First-principles data

* single Mo-for-Ti substitution 0.4 Å under the mixed Si–Ti termination of TiSi(210), b shortest, a longest axis (b < c < a): rev-vdW-DF2 z(Mo) − z(top atoms of clean surface) -0.61 Å, Mo displacement from the ideal lattice site 0.19 Å, shortest d(Mo–Si) 2.41 Å, shortest d(Mo–Ti) 2.76 Å, q_Bader(Mo) 0.05 e, max. host atom displacement 0.09 Å